{"compound": "MoC", "space_group": "P-6m2", "system": "Ir diffusing by the vacancy mechanism, on Mo's site, paired with a vacancy of Mo, rich limits set by the pure elements or spontaneous vacancies, ignoring other compounds", "method": "optB86b-vdW on r2SCAN geometries", "remark": "the same calculation in r2SCAN missed its lab check; diffusion in real samples may be far faster", "activation energy of diffusion with equilibrium vacancies, Mo-rich [eV]": 9.12, "activation energy of diffusion with equilibrium vacancies, C-rich [eV]": 8.67}
{"compound": "TiSi2", "space_group": "Cmcm", "system": "Cr migration by the vacancy mechanism, on Ti's site, paired with a vacancy of Ti, axes a < c < b, rich limits set by the pure elements or spontaneous vacancies, ignoring other compounds", "method": "optB86b-vdW on r2SCAN geometries", "remark": "the same calculation in r2SCAN missed its lab check; an upper bound; diffusion in real samples may be far faster", "activation energy of diffusion with equilibrium vacancies, Ti-rich [eV]": 7.22, "activation energy of diffusion with equilibrium vacancies, Si-rich [eV]": 5.52}
{"compound": "NiSi2", "space_group": "Fm-3m", "system": "Co diffusing by the vacancy mechanism, starting from Co on Si's site and a vacancy of Si, whose lowest pair has Co moved to Ni's site, rich limits set by the pure elements or spontaneous vacancies, ignoring other compounds", "method": "RPBE on r2SCAN geometries", "remark": "the same calculation in r2SCAN missed its lab check; an upper bound; diffusion in real samples may be far faster", "activation energy of diffusion with equilibrium vacancies, Ni-rich [eV]": 1.55, "activation energy of diffusion with equilibrium vacancies, Si-rich [eV]": 2.02}
{"compound": "Pd2Si", "space_group": "P-62m", "system": "Co migration by the vacancy mechanism, on Pd's site, paired with a vacancy of Pd, rich limits set by the pure elements or spontaneous vacancies, ignoring other compounds", "method": "DFT-r2SCAN", "remark": "this method missed its lab check; a lower path may be missing; diffusion in real samples may be far faster", "activation energy of diffusion with equilibrium vacancies, Pd-rich [eV]": 2.55, "activation energy of diffusion with equilibrium vacancies, Si-rich [eV]": 1.51}
{"compound": "WC", "space_group": "P-6m2", "system": "Bi migration by the vacancy mechanism, on C's site, paired with a vacancy of C, rich limits set by the pure elements or spontaneous vacancies, ignoring other compounds", "method": "optB86b-vdW on r2SCAN geometries", "remark": "the same calculation in r2SCAN missed its lab check; diffusion in real samples may be far faster", "activation energy of diffusion with equilibrium vacancies, W-rich [eV]": 5.87, "activation energy of diffusion with equilibrium vacancies, C-rich [eV]": 6.37}
{"compound": "RuSi", "space_group": "Pm-3m", "system": "Ir diffusing by the vacancy mechanism, on Si's site, paired with a vacancy of Si, rich limits set by the pure elements or spontaneous vacancies, ignoring other compounds", "method": "RPBE on r2SCAN geometries", "remark": "the same calculation in r2SCAN missed its lab check; an upper bound; diffusion in real samples may be far faster", "activation energy of diffusion with equilibrium vacancies, Ru-rich [eV]": 1.52, "activation energy of diffusion with equilibrium vacancies, Si-rich [eV]": 1.99}
{"compound": "TaSi2", "space_group": "P6222", "system": "Ca migration by the vacancy mechanism, on Si's site, paired with a vacancy of Si, rich limits set by the pure elements or spontaneous vacancies, ignoring other compounds", "method": "RPBE on r2SCAN geometries", "remark": "the same calculation in r2SCAN missed its lab check; diffusion in real samples may be far faster", "activation energy of diffusion with equilibrium vacancies, Ta-rich [eV]": 1.75, "activation energy of diffusion with equilibrium vacancies, Si-rich [eV]": 2.42}
{"compound": "OsAl", "space_group": "Pm-3m", "system": "Cd diffusing by the vacancy mechanism, on Os's site, paired with a vacancy of Os, rich limits set by the pure elements or spontaneous vacancies, ignoring other compounds", "method": "DFT-r2SCAN", "remark": "this method missed its lab check; an upper bound; diffusion in real samples may be far faster", "activation energy of diffusion with equilibrium vacancies, Os-rich [eV]": 4.25, "activation energy of diffusion with equilibrium vacancies, Al-rich [eV]": 3.36}
{"compound": "ScAl", "space_group": "Pm-3m", "system": "vacancy-mediated Sc self-diffusion, self-diffusion, rich limits set by the pure elements or spontaneous vacancies, ignoring other compounds", "method": "RPBE on r2SCAN geometries", "remark": "the same calculation in r2SCAN missed its lab check; the whole cell distorts, so it may depend on the cell's size; an upper bound; diffusion in real samples may be far faster", "activation energy of diffusion with equilibrium vacancies, Sc-rich [eV]": 2.33, "activation energy of diffusion with equilibrium vacancies, Al-rich [eV]": 1.47}
{"compound": "NiAl", "space_group": "Pm-3m", "system": "La diffusing by the vacancy mechanism, on Al's site, paired with a vacancy of Al, rich limits set by the pure elements or spontaneous vacancies, ignoring other compounds", "method": "DFT-r2SCAN", "remark": "this method missed its lab check; diffusion in real samples may be far faster", "activation energy of diffusion with equilibrium vacancies, Ni-rich [eV]": 2.24, "activation energy of diffusion with equilibrium vacancies, Al-rich [eV]": 3.29}
{"compound": "HfC", "space_group": "Fm-3m", "system": "Fe diffusing by the vacancy mechanism, on C's site, paired with a vacancy of C, rich limits set by the pure elements or spontaneous vacancies, ignoring other compounds", "method": "PBEsol on r2SCAN geometries", "remark": "the same calculation in r2SCAN missed its lab check; diffusion in real samples may be far faster", "activation energy of diffusion with equilibrium vacancies, Hf-rich [eV]": 1.97, "activation energy of diffusion with equilibrium vacancies, C-rich [eV]": 3.18}
{"compound": "TaN", "space_group": "P-6m2", "system": "K diffusing by the vacancy mechanism, on Ta's site, paired with a vacancy of Ta, rich limits set by the pure elements or spontaneous vacancies, ignoring other compounds", "method": "PBEsol on r2SCAN geometries", "remark": "the same calculation in r2SCAN missed its lab check; a structure wasn't relaxed in its final electronic state; diffusion in real samples may be far faster", "activation energy of diffusion with equilibrium vacancies, Ta-rich [eV]": 6.44, "activation energy of diffusion with equilibrium vacancies, N-rich [eV]": 3.77}
{"compound": "Mo3Si", "space_group": "Pm-3n", "system": "Ta diffusing by the vacancy mechanism, on Mo's site, paired with a vacancy of Mo, rich limits set by the pure elements or spontaneous vacancies, ignoring other compounds", "method": "optB86b-vdW on r2SCAN geometries", "remark": "the same calculation in r2SCAN missed its lab check; an upper bound; diffusion in real samples may be far faster", "activation energy of diffusion with equilibrium vacancies, Mo-rich [eV]": 5.24, "activation energy of diffusion with equilibrium vacancies, Si-rich [eV]": 4.84}
{"compound": "Ni2Si", "space_group": "Pnma", "system": "Bi diffusing by the vacancy mechanism, starting from Bi on Ni's site and a vacancy of Ni, whose lowest pair has Bi moved to Si's site, axes b < a < c, rich limits set by the pure elements or spontaneous vacancies, ignoring other compounds", "method": "optB86b-vdW on r2SCAN geometries", "remark": "the same calculation in r2SCAN missed its lab check; an upper bound; diffusion in real samples may be far faster", "activation energy of diffusion with equilibrium vacancies, Ni-rich [eV]": 1.87, "activation energy of diffusion with equilibrium vacancies, Si-rich [eV]": 1.06}
{"compound": "MoN", "space_group": "Pnma", "system": "Sc diffusing by the vacancy mechanism, on Mo's site, paired with a vacancy of Mo, axes b < c < a, rich limits set by the pure elements or spontaneous vacancies, ignoring other compounds", "method": "DFT-r2SCAN", "remark": "this method missed its lab check; the perfect host can distort, which makes this less sure; a structure wasn't relaxed in its final electronic state; diffusion in real samples may be far faster", "activation energy of diffusion with equilibrium vacancies, Mo-rich [eV]": 3.56, "activation energy of diffusion with equilibrium vacancies, N-rich [eV]": 2.53}
{"compound": "RuTi", "space_group": "Pm-3m", "system": "Ca diffusing by the vacancy mechanism, starting from Ca on Ru's site and a vacancy of Ru, whose lowest pair has Ca moved to Ti's site, rich limits set by the pure elements or spontaneous vacancies, ignoring other compounds", "method": "optB86b-vdW on r2SCAN geometries", "remark": "the same calculation in r2SCAN missed its lab check; a structure wasn't relaxed in its final electronic state; may not be converged with the cell's size; an upper bound; diffusion in real samples may be far faster", "activation energy of diffusion with equilibrium vacancies, Ru-rich [eV]": 6.40, "activation energy of diffusion with equilibrium vacancies, Ti-rich [eV]": 4.87}
{"compound": "Ti2AlC", "space_group": "P63/mmc", "system": "Ga diffusing by the vacancy mechanism, on Al's site, paired with a vacancy of Al", "method": "RPBE on r2SCAN geometries", "remark": "the same calculation in r2SCAN missed its lab check; diffusion in real samples may be far faster", "equilibrium-vacancy diffusion activation energy with μ_Al set to bulk Al [eV]": 3.52}
{"compound": "RhAl", "space_group": "Pm-3m", "system": "Co migration by the vacancy mechanism, on Al's site, paired with a vacancy of Al, rich limits set by the pure elements or spontaneous vacancies, ignoring other compounds", "method": "PBEsol on r2SCAN geometries", "remark": "the same calculation in r2SCAN missed its lab check; diffusion in real samples may be far faster", "activation energy of diffusion with equilibrium vacancies, Rh-rich [eV]": 2.82, "activation energy of diffusion with equilibrium vacancies, Al-rich [eV]": 4.75}
{"compound": "NbAl3", "space_group": "I4/mmm", "system": "Os diffusing by the vacancy mechanism, on Al's site, paired with a vacancy of Al, rich limits set by the pure elements or spontaneous vacancies, ignoring other compounds", "method": "PBEsol on r2SCAN geometries", "remark": "the same calculation in r2SCAN missed its lab check; diffusion in real samples may be far faster", "activation energy of diffusion with equilibrium vacancies, Nb-rich [eV]": 2.87, "activation energy of diffusion with equilibrium vacancies, Al-rich [eV]": 3.44}
{"compound": "Ni2Al3", "space_group": "P-3m1", "system": "Sb diffusing by the vacancy mechanism, on Al's site, paired with a vacancy of Al, rich limits set by the pure elements or spontaneous vacancies, ignoring other compounds", "method": "optB86b-vdW on r2SCAN geometries", "remark": "the same calculation in r2SCAN missed its lab check; an upper bound; diffusion in real samples may be far faster", "activation energy of diffusion with equilibrium vacancies, Ni-rich [eV]": 2.41, "activation energy of diffusion with equilibrium vacancies, Al-rich [eV]": 3.44}
{"compound": "Ni3Si", "space_group": "Pm-3m", "system": "Ru diffusing by the vacancy mechanism, on Ni's site, paired with a vacancy of Ni, rich limits set by the pure elements or spontaneous vacancies, ignoring other compounds", "method": "PBEsol on r2SCAN geometries", "remark": "the same calculation in r2SCAN missed its lab check; an upper bound; diffusion in real samples may be far faster", "activation energy of diffusion with equilibrium vacancies, Ni-rich [eV]": 2.82, "activation energy of diffusion with equilibrium vacancies, Si-rich [eV]": 2.11}
{"compound": "TiB2", "space_group": "P6/mmm", "system": "In diffusing by the vacancy mechanism, on Ti's site, paired with a vacancy of Ti, rich limits set by the pure elements or spontaneous vacancies, ignoring other compounds", "method": "DFT-r2SCAN", "remark": "this method missed its lab check; may not be converged with the cell's size; diffusion in real samples may be far faster", "activation energy of diffusion with equilibrium vacancies, Ti-rich [eV]": 10.66, "activation energy of diffusion with equilibrium vacancies, B-rich [eV]": 7.29}
{"compound": "Ru2Al3", "space_group": "I4/mmm", "system": "Y diffusing by the vacancy mechanism, on Ru's site, paired with a vacancy of Ru, rich limits set by the pure elements or spontaneous vacancies, ignoring other compounds", "method": "DFT-r2SCAN", "remark": "this method missed its lab check; an upper bound; diffusion in real samples may be far faster", "activation energy of diffusion with equilibrium vacancies, Ru-rich [eV]": 5.09, "activation energy of diffusion with equilibrium vacancies, Al-rich [eV]": 3.17}
{"compound": "Nb2N", "space_group": "P-31m", "system": "Ga migration by the vacancy mechanism, on Nb's site, paired with a vacancy of Nb, rich limits set by the pure elements or spontaneous vacancies, ignoring other compounds", "method": "RPBE on r2SCAN geometries", "remark": "the same calculation in r2SCAN missed its lab check; diffusion in real samples may be far faster", "activation energy of diffusion with equilibrium vacancies, Nb-rich [eV]": 5.27, "activation energy of diffusion with equilibrium vacancies, N-rich [eV]": 4.05}